1. SnSi3C4 (P-43m, #215): MACE-MPA-0 (machine-learned potential) shear modulus (Hill average) 116.1 GPa, Young's modulus (Hill average) 285.4 GPa, elastic constant C11 279.6 GPa, elastic constant C12 123.4 GPa, elastic constant C44 151.5 GPa, Poisson's ratio (Hill average) 0.229